First-principles data

| Formula | Space group | Functional | N(E) within ~0.2 eV of EF [states/eV per atom] |
|---|---|---|---|
| Au₃Rb₅ | P3m1, no. 156 | GGA-PBEsol | 0.552 |